{"compound": "the gas-phase protolysis VOCl3 + CH3OH → VO(CH3O)Cl2 + HCl", "method": "CCSD(T)//ωB97X-D3(BJ)", "remark": "the same calculation in ωB97M-V missed its lab check on activation energies; its basis overbinds saddles with such heavy atoms, so the barrier is probably too low", "enthalpy of activation at 298 K (singlet pathway, from separated reactants) [kJ/mol]": 34.9}
{"compound": "the gas-phase protolysis SnCl4 + PH3 → Sn(PH2)Cl3 + HCl", "method": "PBE0-D3(BJ)//ωB97X-D3(BJ)", "remark": "the same calculation in ωB97M-V missed its lab check on activation energies", "enthalpy of activation at 298 K (singlet pathway, from separated reactants) [kJ/mol]": 92.3}